Calculated properties

We ran DD-r²SCAN on C_O in monoclinic hafnium oxide (space group No. 14) (on the O site with 3 Hf neighbours at a mean 2.08 Å, net spin 1 μB at charge +3 and 0 μB at charge +2) (remark: it has rearranged away from the named sites; one charge is never the lowest (negative U); the spin is unsure; the host also self-traps holes; such barriers missed their lab check, and real ones can be far lower) and found that its classical hole capture barrier at charge +2 from the configuration coordinate diagram is 1.04 eV and its hole capture barrier from Marcus theory (initial charge state +2) is 1.11 eV.